Simulation summary

Crystal & Symmetry & Case & Functional & E$_{strain}$ [meV atom⁻¹] & Average in-plane normal stress (+ tensile, − compressive) [GPa] \\
\hline
Ga$_{2}$Al$_{3}$As$_{4}$Sb & R3m & (10$\bar{1}$0) plane strained biaxially by +1.2% & GFN1-xTB (tight binding) & 2.096 & 1.183 \\